Calculated properties

When one C atom captured by the Ta monovacancy in TaN (P$\bar{6}$2m) (the lowest of the inequivalent Ta sites, C next to 1 N, host N displaced off the lattice sites, including the vacancy's formation, C taken from diamond, removed Ta referred to the pure element) is calculated with r2SCAN+rVV10 on rescaled r2SCAN geometries (remark: not checked against measurements; a site further from the vacancy may bind it more), the solution energy without ZPE correction is 6.06 eV. We ran rev-vdW-DF2 on the reaction CO* → C* + O* on Mo(110) precovered with 2.3 acac per nm² (1.75 nm² cell, acac: acetylacetonate) (remark: this method missed its lab check on clean surfaces' barriers; the layer has a lower arrangement that the search missed; the clean surface's cell may differ in width) and found that its change in apparent activation energy relative to the clean surface, both measured from the gas phase is -0.06 eV. When Sn on Hf's site next to interstitial Cu in monoclinic HfO2 (P21/c) (charge +1, atom: O with 1 Cu at 1.99 Å, 3 Hf at 2.20 to 2.40 Å and 1 Sn at 2.21 Å, 2.0 Å from the defect) is calculated with DFT-r2SCAN, the ground-state q$_{Bader}$(O) is -1.32 e and the change in O Bader charge relative to the perfect crystal is 0.04 e. When a surface O atom (bonded to 2 Al, and to Al of the adsorbate; 0.2 Å above the adsorbate-free surface's top heavy atom) beside intact adsorbed AlCl3 on clean amorphous Al$_{2}$O$_{3}$ (coverage 0.90 per nm²) is calculated with PBEsol ΔSCF on r2SCAN+rVV10 geometries (remark: its lab check passed, but had no case like this; one small patch, and a learned potential made the glass; partly dissociated, with a bond stretched by over 18%; a bond of the surface opens), the O 1s binding energy (referenced to the vacuum level of the adsorbate-free surface, calibrated to one measured line) is 537.25 eV and the binding energy offset of the oxygen 1s photoemission peak from the substrate's own peak is 0.37 eV. When the reaction CH3OH* → CH2OH* + H* on Ru(0001) precovered with 5.9 CH3 per nm² (1.02 nm² cell) is calculated with harmonic transition-state theory on RPBE//rev-vdW-DF2, the log10 of the reverse rate coefficient in s⁻¹ per surface site at 300 °C, for unit coverages of the reacting species is 4.9. We ran r2SCAN-D4/SMD//B3LYP-D4 on aqueous In-P scission with OH⁻ as the etching species (In(OH)$_{2}$(H$_{2}$O)-PH$_{2}$ cluster for InP) (no further explicit waters, etchant at 1 mol/L, hydrolysis) (remark: this method missed its lab check; includes the metal's uptake of water; the metal may hold too few waters; with so few waters the separated reactants lie too high, so the etchant seems too reactive) and found that its Gibbs free energy of the reactant complex relative to the separated reactants at 25 °C is -83.4 kJ mol⁻¹, its G(TS1) − G(separated reactants) for In-O formation and In-P cleavage at 25 °C is 16.5 kJ mol⁻¹, its Int free energy relative to the separate reactants at 25 °C (bond broken, no new non-water group on the metal) is 10.6 kJ mol⁻¹ and its free energy of the product complex with respect to the isolated reactants at 25 °C is -48.9 kJ mol⁻¹. When C_O point defect close to the interface of amorphous HfO$_{2}$ on amorphous In$_{2}$O$_{3}$ (6.4 Å into the amorphous In2O3 from interface 1) is calculated with TASK (remark: one site in one model; one charge is only metastable; the glass itself may hold the carrier; includes a wider rearrangement of the stack; a lower state of another sort isn't counted; an unsure charge correction; the same calculation in HSE06 missed its lab check), the +6/+4 trap level above the valence band edge of amorphous In$_{2}$O$_{3}$ is 2.24 eV. When the ligand transfer F* + CCl4 → Cl* + CFCl3, which hands Cl to a top Si atom (originally bonded to 3 O and 1 F) on crystalline SiO$_{2}$ in the α-cristobalite form, (101) face, with 4.9 F atoms/nm² (1.63 nm² cell) is calculated with r2SCAN+rVV10 (remark: the saddle may be that of another motion), the zero-point energy correction to the activation barrier, relative to the adsorbed state is -0.01 eV and the zero-point contribution to the energy of the transition state above the separated reactants is 0.00 eV. When a Hf atom (bonded to 7 O at 2.04 to 2.36 Å; 3.1 Å from the defect's centre; 3.0 Å into the amorphous HfO2 from the interface) at an O vacancy with added 2 H (charge 0; at the interface) in a stack of HfO$_{2}$ on (001)-oriented Si is calculated with HSE06 ΔSCF (remark: atoms' shifts narrowly missed their lab check; one small model of the interface; the frozen core made Hf's shifts 21% too large in test molecules), the Hf 4f core-level shift with respect to the mean binding energy in the interior of a-HfO$_{2}$ without the defect is -0.11 eV. We ran LAK on r2SCAN geometries on an O atom (bonded to 3 In and 1 Ga; 3.84 Å from the defect) at an O vacancy (charge +2; the missing O was bonded to 3 In; nearest metals In at 2.2 Å, In at 2.3 Å, In at 2.5 Å, In at 3.4 Å and In at 3.4 Å) in amorphous InGaO_x (In/Ga = 2/1) (remark: such values missed their lab check; a learned potential made the glass) and found that its electric quadrupole coupling constant C_Q of the O-17 nucleus is -2.47 MHz. When a Ga atom (bonded to 4 O; 3.82 Å from the defect) at an O vacancy (charge +2; the missing O was bonded to 3 In; nearest metals In at 2.2 Å, In at 2.3 Å, In at 2.4 Å, Ga at 3.6 Å and Ga at 3.8 Å) in amorphous In-Ga oxide (In:Ga = 3:1) is calculated with DFT-r2SCAN (remark: not checked against measurements; a learned potential made the glass; includes a lasting rearrangement of the glass; without the cell's charged background, about 0.2 eV higher per unit of positive charge; with the core hole its sign may differ), the initial-state chemical shift of the Ga 1s binding energy from its mean in the defect-free film is 0.23 eV and the Ga 1s binding energy shift in the initial-state approximation, relative to the same atom without the defect is 0.19 eV. We ran r2SCAN on r2SCAN+rVV10 geometries on the adsorbed product of the step Ti(NMe2)4 → Ti(NMe2)3* + NMe2* on W(110) with half a monolayer of O adsorbed at three-fold hollows in a (2×1) pattern (coverage 0.88 per nm²) (remark: the product may have lower forms) and found that its work function after adsorption is 4.17 eV. When a C–vacancy defect pair (CSi–VN) in β-Si$_{3}$N$_{4}$ (P6$_{3}$/m) (on the N site with 3 Si neighbours at a mean 1.73 Å, net spin 1 μB at charge +2 and 0 μB at charge +1) is calculated with DD-r2SCAN (remark: one charge is never the lowest (negative U); such values missed their lab check), the emission linewidth at 0 K for electron capture by the +2 charge state is 0.67 eV. We ran r2SCAN on r2SCAN+rVV10 geometries on a slab model of the orthorhombic Pca21 HfO$_{2}$ (100) surface (free-standing, 6 cation layers) (polar axis c, 1×2 cell, bare, doped with 1 Si for Hf per 51 Å² cell, dopants in the second cation layer) (remark: the same calculation in r2SCAN+rVV10 missed its lab check; the doped film is only metastable; includes the doped film's leaving its phase with the dopants in the middle) and found that its segregation energy E$_{seg}$ with respect to the middle of the film (negative values favor segregation) is 0.182 eV per Si. We ran PBE0-D3(BJ) on r2SCAN+rVV10 geometries on the reaction Si-O + NH3 → Si-NH2 + H-O of one molecule with one Si-O bond in amorphous CaMgSi2O6 (at the bond with the lowest transition state found) (remark: barely checked against measurements; a learned potential made the glass; probably about 0.2 eV too low, to judge by coupled cluster on molecules; the search is unsure in glasses with a metal; includes the molecule's move from another atom, where it may react more easily) and found that its ΔE‡ relative to the molecule's lowest minimum beside the bond is 0.66 eV. We ran r2SCAN+rVV10 with HSE06 band edges + a polaron self-interaction correction on K on Zn's site in ZnTe (F-43m) (in the growth that favours it most, with chemical potentials relative to the elements of -1.99 eV for K and -0.96 eV for Zn) (remark: not converged with the cell's size; not checked against measurements) and found that its formation energy (charge 0, Fermi level at VBM) is 2.27 eV. We ran HISS on substitutional Cl on the O site in amorphous Ga-Zn-O (Ga:Zn = 1:1) (at an O site originally bonded to Ga at 1.86 Å, Ga at 1.87 Å, Zn at 1.93 Å, Fermi level at the conduction band minimum, against ½Cl2 and ½O2) (remark: a learned potential made the glass; not checked against measurements; one site in one model) and found that its formation energy of the defect in the +1 charge state is 2.33 eV. We ran r2SCAN + T-matrix on a Cr atom occupying a Si lattice site (CrSi) in 4H-SiC (P6$_{3}$mc) (4H polytype, hexagonal (h) Si site, neutral, 2 unpaired electrons) (remark: not checked against measurements; leaves out scattering by the defect's spin or reorientation) and found that its minimum resonant phonon-scattering frequency, sharp or broad, from the phase shifts δ(ω) is 7.1 THz. When a near-interface Si DB (back bonds to 2 Si + 1 O) in HfO$_{2}$/SiO$_{2}$/Si(001) model 2 (0.5 Å into the Si from interface 1, the upper (001) face of Si against SiO2, total charge -1, reaction: Si-H + H in a bond of the channel → bare Si + H2) is calculated with DFT-r2SCAN (remark: one path at one site in one model; the bonds that change differ from those named; an end point may not be fully relaxed; the reactants have a lower arrangement; the products have a lower arrangement; only H's modes are counted; the same calculation in HSE06 missed its lab check), the forward-barrier shift from zero-point motion with hydrogen is -0.139 eV, the zero-point energy of the transition state minus that of the reactant state, with deuterium is -0.099 eV, the change in reverse barrier height due to zero-point energy, H case is -0.051 eV, the ZPE correction to the reverse activation energy (D) is -0.036 eV, the zero-point vibrational energy (ZPVE) correction to the energy of reaction, with H is -0.088 eV and the reaction ZPE change, products minus reactants, with D is -0.062 eV. When the reaction O-SnMe3* + H2O → O-SnMe2(OH)* + CH4 (co-reactant's ligand exchange; following O-H* + SnMe4 → O-SnMe3* + CH4; the grafted Sn is bonded to one O of the surface) on hydroxylated rutile SnO2(110), with 4.7 terminal OH and 4.7 bridging OH per nm² (1.29 nm² cell) is calculated with transition-state theory on rev-vdW-DF2//r2SCAN+rVV10 (remark: r2SCAN+rVV10 missed its lab check on barriers; other bonds change too; sensitive to the slab's thickness), the lg(k/s⁻¹), adsorbed state → TS, at 300 °C is 0.0 and the lg(k/s⁻¹), adsorbed state → TS, at 400 °C is 1.8. We ran PBEsol on HSE06 geometries on As on N's site next to Mg on Ga's site in wurtzite GaN (P63mc) (charge 0, spin 1/2, about C3v symmetry, nucleus: Ga with 4 N at 1.93 to 2.00 Å, 4.88 Å from the atom with the most spin, mean of 3 alike) and found that its ⁶⁹Ga quadrupolar coupling constant C$_{Q}$ is 11.1 MHz and its net unpaired spin inside the atomic Voronoi polyhedron is 0.005 electrons. When the gas-phase dissociative electron attachment e⁻ + NbCl5(NHMe2) → NbCl5⁻ + HNMe2 is calculated with r2SCAN-D4//ωB97X-D3(BJ) (remark: not checked against measurements), the thermochemical threshold E$_{th}$(0 K) is -1.82 eV. We ran ωB97M-V/SMD//B3LYP-D4 on the aqueous cleavage of the Si-Br bond of Si(SiH3)3-Br (a cluster model of silicon after a halogen's etch) by HO2⁻ (keeping its O-O bond) (3 further explicit waters, etchant at 1 mol/L, associative path) (remark: this method missed its lab check; no saddle was found, so a constrained structure stands in for it) and found that its ΔE‡_el (separated reactants → TS1, Si-O bond formation) is -29.5 kJ mol⁻¹ and its electronic energy ΔE of the second TS (rupture of the Si–Br bond) measured from the separated reactants is -131.7 kJ mol⁻¹. When an In atom (bonded to 5 O; 3.59 Å from the defect) at an O vacancy (charge 0; the missing O was bonded to 2 In and 2 Ga; nearest metals In at 1.9 Å, Ga at 1.9 Å, Ga at 2.4 Å, In at 2.4 Å and In at 3.6 Å) in amorphous In-Ga-Zn oxide (In:Ga:Zn = 2:3:1) is calculated with DFT-r2SCAN (remark: such values missed their lab check, which had only other elements; a learned potential made the glass), the ¹¹⁵In NQCC (C_Q) is 290 MHz and the asymmetry parameter of the nuclear quadrupole interaction is 0.50.